{"compound": "Y2ScGaN4", "space_group": "R3m, No. 160", "system": "using the Y2ScInN4 cell parameters", "method": "DFT (PBEsol)", "theoretical Eg [eV]": 0.62}
{"compound": "YZrS2", "space_group": "R-3m, No. 166", "system": "at 9 GPa", "method": "DFT (PBE)", "theoretical Eg [eV]": 0.00}